Calculated properties

Ba3S6SnSr2 (space group #5) by HSE06 → energy of mixing ΔE_mix (reference states: Ba5SnS6 and Sr5SnS6, both in space group C2/m) 6.572 meV atom⁻¹